{"compound": "amorphous InGaZnO4 (cooled at 270 K/ps)", "system": "Zn atom (bonded to 4 O at 1.94 to 2.01 Å), defect-free, quenched sample 5", "method": "r2SCAN with semicore states", "remark": "such values missed their lab check; a learned potential made the glass", "electric quadrupole interaction constant C_Q(⁶⁷Zn) [MHz]": 18.0}